Computed values

PBEsol gives cesium triborate (P2_12_12_1, orthorhombic) a formation energy from the elements of -2.48 eV atom⁻¹.